O_i in low-density a-InGaZnO4 (ρ = 5.24 g/cm³), peroxide site, distances for charge 0: r(In–O_a) = 2.14, 2.15 Å, r(Zn–O_b) = 2.04 Å, r(In–O_b) = 2.28 Å by HSE06 (remark: a learned potential made the glass; not checked against measurements, and a related check on crystals missed; a single hole may be bound too weakly; one site in one model) => transition level below conduction band (0/-1) 0.71 eV, transition level above valence band (0/-1) 1.76 eV